formula, space group, theory, formation energy [eV/atom]
monoclinic GdSc3O6, Cm, MACE-MPA-0 (machine-learned potential), -3.6